First-principles data

Formula, Theory, Remark, Result
"one yttrium atom on an unsupported, defect-free hexagonal bilayer of SiO₂", RPBE on r²SCAN+rVV10 geometries, not checked against measurements; the path didn't fully converge; a trap on the path costs more to leave, barrier to pass through the sheet from where it lands 1.15 eV
single Cr atom on freestanding monolayer 1H-WSe₂ with an O_Se substitutional defect in the upper face, HSE06+rVV10 on r²SCAN+rVV10 geometries, not checked against measurements; assumes that the spin changes freely, barrier to pass through the sheet from where it lands (from above) 2.96 eV; barrier to pass through the sheet from where it lands (from below) 2.76 eV
"free-standing h-BN monolayer with one B vacancy and one Au adatom, at 4% biaxial tensile strain", rev-vdW-DF2 on r²SCAN+rVV10 geometries, not checked against measurements; assumes that the spin changes freely; leaving the opening costs more, barrier to pass through the sheet from where it lands 0.53 eV
single Ti atom on freestanding 1H-TaS₂ monolayer with an S divacancy formed by removing the top and bottom S atoms of one column, r²SCAN+rVV10 on rev-vdW-DF2 geometries, "not checked against measurements; noisy, as this method makes the sheet falsely magnetic", barrier to pass through the sheet from where it lands 3.03 eV
one Hf atom on free-standing pristine monolayer 1T-HfS2, rev-vdW-DF2 on r²SCAN+rVV10 geometries, not checked against measurements, barrier to pass through the sheet from where it lands 2.38 eV
"single K atom on S-deficient freestanding monolayer 1H-WS₂, one S atom removed from the top surface", rev-vdW-DF2 on r²SCAN+rVV10 geometries, not checked against measurements, barrier to pass through the sheet from where it lands (from above) 10.85 eV; barrier to pass through the sheet from where it lands (from below) 10.48 eV
"single W atom on a free-standing 1H-MoS₂ sheet one layer thick, with one S vacancy on its upper face, stretched 6% biaxially", RPBE on r²SCAN+rVV10 geometries, not checked against measurements, barrier to pass through the sheet from where it lands (from above) 1.25 eV; barrier to pass through the sheet from where it lands (from below) 1.25 eV
"single Rh atom on Te-deficient freestanding monolayer 1H-MoTe₂, one Te atom removed from the top surface", RPBE on r²SCAN+rVV10 geometries, "not checked against measurements; from below, a trap on the path costs more to leave", barrier to pass through the sheet from where it lands (from above) 2.46 eV; barrier to pass through the sheet from where it lands (from below) 0.51 eV
single Cr atom on freestanding 1T-PtSe₂ monolayer with one Se vacancy in the top Se layer, HSE06+rVV10 on r²SCAN+rVV10 geometries, not checked against measurements, barrier to pass through the sheet from where it lands (from above) 2.15 eV; barrier to pass through the sheet from where it lands (from below) 0.31 eV
single Cr atom on freestanding 1H-WS₂ monolayer with an S divacancy formed by removing the top and bottom S atoms of one column, HSE06+rVV10 on r²SCAN+rVV10 geometries, not checked against measurements; assumes that the spin changes freely, barrier to pass through the sheet from where it lands 4.49 eV
lone Sc atom on free-standing graphene with a V3 trivacancy, rev-vdW-DF2 on r²SCAN+rVV10 geometries, not checked against measurements; leaving the opening costs more, barrier to pass through the sheet from where it lands 0.12 eV
one Pd atom on defect-free freestanding single-layer 1T-PtS₂, rev-vdW-DF2 on r²SCAN+rVV10 geometries, not checked against measurements, barrier to pass through the sheet from where it lands 3.40 eV
one Ag atom on free-standing monolayer 1H-WS2 with a vacancy of one W and all its six S neighbours, r²SCAN+rVV10, "not checked against measurements; the empty opening is metastable; the atom falls into the opening, which then holds it; leaving the opening costs more", barrier to pass through the sheet from where it lands 0.00 eV
single V atom on freestanding pristine monolayer 1H-MoS₂, RPBE on r²SCAN+rVV10 geometries, not checked against measurements; assumes that the spin changes freely, barrier to pass through the sheet from where it lands 2.48 eV
one oxygen atom on suspended graphene containing a single carbon vacancy, RPBE-D3(0) on r²SCAN+rVV10 geometries, "r2SCAN+rVV10 missed the one such barrier measured; the top is no saddle, but the path's highest minimum; only between two bound sites, not for getting free; leaving the opening costs more; partly strain, at r2SCAN+rVV10's lattice constant", barrier to pass through the sheet from where it lands 0.00 eV
one Fe atom on free-standing monolayer 1H-WS2 with O in place of one S of the upper face, HSE06+rVV10 on r²SCAN+rVV10 geometries, not checked against measurements; assumes that the spin changes freely, barrier to pass through the sheet from where it lands (from above) 3.62 eV; barrier to pass through the sheet from where it lands (from below) 3.33 eV
"lone titanium atom on a free-standing one-layer 1T-PtSe₂ membrane with two Se vacancies, one in each face and as near each other as possible", RPBE on r²SCAN+rVV10 geometries, not checked against measurements; may not be converged; a trap on the path costs more to leave, barrier to pass through the sheet from where it lands 0.29 eV
single Ca atom on free-standing graphene with a six-atom vacancy (one ring removed) whose 6 edge atoms are each terminated by one H, r²SCAN+rVV10, not checked against measurements, barrier to pass through the sheet from where it lands 1.43 eV
single Cd atom on free-standing graphene with a six-atom vacancy (one ring removed) whose 6 edge atoms are each terminated by one H, rev-vdW-DF2 on r²SCAN+rVV10 geometries, not checked against measurements, barrier to pass through the sheet from where it lands 2.56 eV
single Au atom on freestanding pristine monolayer 1H-WSe₂, RPBE on r²SCAN+rVV10 geometries, not checked against measurements, barrier to pass through the sheet from where it lands 5.22 eV
Re (single atom) / free-standing 1L h-BN with one V_B, HSE06+rVV10 on r²SCAN+rVV10 geometries, not checked against measurements; leaving the opening costs more, barrier to pass through the sheet from where it lands 1.15 eV
one Ag atom on free-standing monolayer 1H-WSe2 with O in place of one Se of the upper face, HSE06+rVV10 on r²SCAN+rVV10 geometries, not checked against measurements, barrier to pass through the sheet from where it lands (from above) 4.28 eV; barrier to pass through the sheet from where it lands (from below) 4.20 eV
one Li atom on freestanding graphene containing a 55-77 Stone-Wales defect, RPBE on r²SCAN+rVV10 geometries, not checked against measurements, barrier to pass through the sheet from where it lands 3.26 eV
one H atom on free-standing monolayer h-BN with a four-atom hole (one N and its three neighbours) whose 6 rim atoms are replaced by O, RPBE-D3(0) on r²SCAN+rVV10 geometries, "r2SCAN+rVV10 missed the one such barrier measured; partly strain, at r2SCAN+rVV10's lattice constant", barrier to pass through the sheet from where it lands 0.15 eV; energy relative to the free atom (at the transition state for passing through) 0.11 eV; energy relative to ½ H2 (at the transition state for passing through) 2.40 eV; energy relative to an adatom on the pristine sheet (at the transition state for passing through) 0.16 eV
"one Ir atom on free-standing single-layer 1H-MoS₂ with 2 S vacancies at nearest separation across the two faces, at +4% (tensile) biaxial strain", rev-vdW-DF2 on r²SCAN+rVV10 geometries, not checked against measurements; leaving the opening costs more, barrier to pass through the sheet from where it lands 0.39 eV
single Ti atom on freestanding monolayer 1H-MoS₂ with an O_S substitutional defect in the upper face, rev-vdW-DF2 on r²SCAN+rVV10 geometries, not checked against measurements; assumes that the spin changes freely, barrier to pass through the sheet from where it lands (from above) 2.67 eV; barrier to pass through the sheet from where it lands (from below) 1.62 eV
single Rh atom on freestanding 1T-ZrS₂ monolayer with one S vacancy in the top S layer, r²SCAN+rVV10, not checked against measurements, barrier to pass through the sheet from where it lands (from above) 1.08 eV; barrier to pass through the sheet from where it lands (from below) 1.79 eV
Sb adatom on free-standing monovacancy graphene (one C atom missing), rev-vdW-DF2 on r²SCAN+rVV10 geometries, not checked against measurements, barrier to pass through the sheet from where it lands 5.63 eV
one Re atom on free-standing pristine monolayer 1T-SnS2, HSE06+rVV10 on r²SCAN+rVV10 geometries, not checked against measurements; a trap on the path costs more to leave, barrier to pass through the sheet from where it lands 1.07 eV
one Ti atom on free-standing monolayer graphene with a pore from four removed atoms (one C and its three nearest neighbours) edged by 6 atoms each bearing one H, rev-vdW-DF2 on r²SCAN+rVV10 geometries, not checked against measurements; leaving the opening costs more, barrier to pass through the sheet from where it lands 0.19 eV; barrier to pass through the sheet from its deepest site 0.19 eV
Rh adatom on free-standing single-layer 1H-MoS₂ with a 21.8° tilt boundary of 5- and 7-fold rings containing Mo-Mo bonds, HSE06+rVV10 on r²SCAN+rVV10 geometries, not checked against measurements; leaving the opening costs more, barrier to pass through the sheet from where it lands 1.27 eV
single Al atom on freestanding pristine monolayer 1H-MoSe₂, HSE06+rVV10 on r²SCAN+rVV10 geometries, not checked against measurements, barrier to pass through the sheet from where it lands 1.76 eV